First-principles data

PET-OMAD-S (machine-learned potential) gives LuScInN$_{3}$ (Imm2) a lowest optical phonon frequency at Γ (imaginary shown as negative) of 119.4 cm⁻¹.
DFT-PBEsol gives HfTiN2 (P-6m2) a lowest optical phonon frequency at Γ (imaginary shown as negative) of 191.7 cm⁻¹.
PET-OMat-S (machine-learned potential) predicts that wurtzite indium monoantimonide (+3% biaxial strain in the (11-20) plane, other dimensions held) has a lowest optical phonon frequency at Γ (imaginary shown as negative) of 33.42 cm⁻¹.
MACE-MPA-0 (machine-learned potential) predicts that CuPdAgIn (F-43m) has a lowest optical phonon frequency at Γ (imaginary shown as negative) of 105.1 cm⁻¹.
DFT-PBEsol gives KCaZrBiO$_{6}$ (F-43m) (on the lattice of KCaZrNbO6) a lowest optical phonon frequency at Γ (imaginary shown as negative) of -221.6 cm⁻¹.
DFT-PBEsol gives CdSnSe$_{2}$ (P3m1) (on the lattice of CdZnSe2) a lowest optical phonon frequency at Γ (imaginary shown as negative) of -54.97 cm⁻¹.
GFN1-xTB (tight binding) gives CaF2-type nickel disilicide (+3% uniaxial strain along [001], other dimensions held) a lowest optical phonon frequency at Γ (imaginary shown as negative) of 133.5 cm⁻¹.
DFT-PBE predicts that In2PSb (R3m) has a lowest optical phonon frequency at Γ (imaginary shown as negative) of 40.60 cm⁻¹.
SevenNet-l3i5 (machine-learned potential) predicts that zirconium orthogermanate (ZrGeO$_{4}$) (P2$_{1}$) (remark: doubtful) has a lowest optical phonon frequency at Γ (imaginary shown as negative) of 119.2 cm⁻¹.
SevenNet-0 (machine-learned potential) predicts that Sc2CuS4 (I4/mmm) has a lowest optical phonon frequency at Γ (imaginary shown as negative) of -145.2 cm⁻¹.
DFT-PBE gives PtPb (P6$_{3}$/mmc) a lowest optical phonon frequency at Γ (imaginary shown as negative) of 67.33 cm⁻¹.
DFT (LDA) predicts that ordered In$_{0.5}$Al$_{0.5}$As$_{0.5}$Sb$_{0.5}$ (P3m1) (+1.5% biaxial strain in the (10-10) plane, other dimensions held) has a lowest optical phonon frequency at Γ (imaginary shown as negative) of 46.28 cm⁻¹.
DFT-PBE predicts that MoGe (P2$_{1}$3) (on the lattice of RuGe) has a lowest optical phonon frequency at Γ (imaginary shown as negative) of 121.1 cm⁻¹.
GFN1-xTB (tight binding) predicts that CuPt-ordered InGaP2 (R3m) (+1.5% uniaxial strain along [0001]) has a lowest optical phonon frequency at Γ (imaginary shown as negative) of 55.91 cm⁻¹.
PET-OMat-S (machine-learned potential) gives ordered Si$_{0.5}$Ge$_{0.5}$ (P-6m2) (-1.6% uniaxial strain along [11-20]) a lowest optical phonon frequency at Γ (imaginary shown as negative) of 51.85 cm⁻¹.
DFT-PBEsol gives CuScO2 (R3m) (on the lattice of CuGaO2) a lowest optical phonon frequency at Γ (imaginary shown as negative) of 88.32 cm⁻¹.
MACE-MPA-0 (machine-learned potential) predicts that HfSnSi2O8 (Immm) has a lowest optical phonon frequency at Γ (imaginary shown as negative) of 68.28 cm⁻¹.
SevenNet-0 (machine-learned potential) gives AlNbO4 (P-4m2) a lowest optical phonon frequency at Γ (imaginary shown as negative) of -92.16 cm⁻¹.
SevenNet-l3i5 (machine-learned potential) predicts that Ti$_{3}$YN (Pm-3m) has a lowest optical phonon frequency at Γ (imaginary shown as negative) of 62.53 cm⁻¹.
GFN1-xTB (tight binding) gives ordered InP$_{0.25}$As$_{0.5}$Sb$_{0.25}$ (Cm) a lowest optical phonon frequency at Γ (imaginary shown as negative) of -32.21 cm⁻¹.
PET-MAD-S 1.6+D3(BJ) (machine-learned potential) predicts that orthorhombic ferrous disulfide (+1.6% uniaxial strain along [001]) has a lowest optical phonon frequency at Γ (imaginary shown as negative) of 199.8 cm⁻¹.
DFT-PBEsol gives ordered Sn$_{0.125}$Si$_{0.875}$ (Amm2) (-1% biaxial strain in the (001) plane) (remark: doubtful: differences from other cells or methods may come from unequal k-meshes, smearings or other settings) a lowest optical phonon frequency at Γ (imaginary shown as negative) of 51.13 cm⁻¹.
EAM (force field) predicts that L12 Pd3Au (Pm-3m) has a lowest optical phonon frequency at Γ (imaginary shown as negative) of 111.1 cm⁻¹.
DFT-PBEsol gives W$_{2}$MoSi$_{6}$ (C222) (+3% biaxial strain in the (001) plane) a lowest optical phonon frequency at Γ (imaginary shown as negative) of 146.6 cm⁻¹.